HSE06 on r2SCAN geometries gives a Ga atom (bonded to 5 O; 3.75 Å from the defect) at an O vacancy (charge +2; the missing O was bonded to 1 In, 1 Ga and 2 Zn; nearest metals In at 2.4 Å, Zn at 2.4 Å, Ga at 2.6 Å, Zn at 3.0 Å and Zn at 3.2 Å) in InGaZnO$_4$ (amorphous, quench rate = 270 K/ps) (remark: such values missed their lab check; a learned potential made the glass; the sign means little, as η is near 1) a ⁷¹Ga quadrupole coupling C_Q (eQV_zz/h) of 12.3 MHz.
r2SCAN with semicore states gives a Ga atom (bonded to 5 O at 1.90 to 2.01 Å) in a-InGaZnO (In:Ga:Zn = 1:2:1) (pristine, quenched model 1) (remark: such values missed their lab check; a learned potential made the glass) a ⁷¹Ga quadrupole coupling C_Q (eQV_zz/h) of 15.6 MHz.